DFT results

With HISS, we obtain for Zn_{Co} in CoIr₂Ni (I4/mmm) (20% Zn) (remark: doubtful: the cells may be in different spin or electronic states, so their differences needn't come from the stated change) a density of states within about 0.4 eV of the Fermi energy of 0.388 states/eV per atom, a spin polarization near EF of -30.84 % and a M_tot per cell of 24.31 Bohr magnetons.